DFT results

Compound	Space group	Functional	Remark	ΔEf [eV/atom]
SnSi2C3	Imm2	r²SCAN+rVV10	doubtful: it includes the strain energy of another functional's geometry	0.6
ZrGeSi2O8	C2/m	SevenNet-0 (machine-learned potential)	-	-2.4